rhombohedral Ni4B (space group R-3m) by SevenNet-0 (machine-learned potential) (remark: without LO-TO splitting) => highest Γ-point phonon frequency 740 cm^-1
tetragonal Co3CuAl4 (space group P4/mmm) by MACE-MPA-0 (machine-learned potential) (remark: without LO-TO splitting) => highest Γ-point phonon frequency 362 cm^-1